- monoclinic NiFeLa4O8 (#12): PBEsol average bond length from Ni to its 4 closest atoms 1.873 Å, average bond length from Fe to its 4 closest atoms 1.922 Å
- Ni2Pd4Ge3 (Amm2): r2SCAN average bond length from Ni to its 4 closest atoms 2.615 Å
- monoclinic Mn2Pt3Ni3La4Si8 (#5): r2SCAN average bond length from Ni to its 4 closest atoms 2.351 Å, average bond length from Pt to its 4 closest atoms 2.503 Å